We ran HSE06 on rhombohedral ordered Mg<sub>0.5</sub>Cd<sub>0.5</sub>I<sub>2</sub> (R-3m) and found that its theoretical band gap is 3.31 eV.
When Co2As3S3 (R3) is calculated with HSE06, the theoretical least direct gap is 1.42 eV.
When LiGaO2 (P41212) is calculated with PBEsol, the theoretical band gap is 3.28 eV. In the lab, LiGaO2 (Pna21) shows a band gap of 5.2 eV.
When Ni2(PO4)F (C2/m) is calculated with r2SCAN+U, the theoretical least direct gap is 3.52 eV.